Simulation summary

crystal & case & method & remark & interatomic distance of the newly created Zn-O bond in the reaction product [angstrom] \\
\hline
amorphous InGaZnO4 surface with an OH density of 6.9 nm⁻² & reaction O-H* + O-ZnEt* → (O)2Zn* + C2H6 (later ligand exchange; following O-H* + ZnEt2 → O-ZnEt* + C2H6; the grafted Zn is bonded to two O of the surface), surface cell area 1.16 nm² & r2SCAN+rVV10 & may be largely strain; one patch of a glass that a learned potential made & 1.87 \\